Crystal	Symmetry	Functional	Calculated band-gap energy [eV]
La2SnO	Cmcm	r2SCAN+rVV10	0.00